Simulation summary

Formula & Symmetry & Method & E$_{form}$ [eV atom⁻¹] \\
\hline
AgF$_{2}$O$_{2}$P & C2/c & r2SCAN & -2.1 \\